DFT results

ordered LiTa0.5Nb0.5O3 (R3, no. 146), biaxial ε∥ = -1.5%, (11-20) plane by PET-OMat-S (machine-learned potential) → strain energy per atom 4.047 meV/atom, mean in-plane normal stress in the tension-positive convention -4.038 GPa
WMoO6 (Fm-3m), +1.2% biaxial strain in the (001) plane by r2SCAN → strain energy per atom 6.664 meV/atom, mean in-plane normal stress in the tension-positive convention 7.028 GPa